Computed values

Q: What does DFT (r2SCAN) give for Ta substituting for Ni at the Σ3 (112)[1-10] symmetric tilt grain boundary in CsCl-type NiAl (substituting on the most compressed Ni site, one solute atom per 0.80 nm²) (remark: not checked against measurements)?
A: The segregation energy from a substitutional site in bulk NiAl (negative if bound) is 0.05 eV.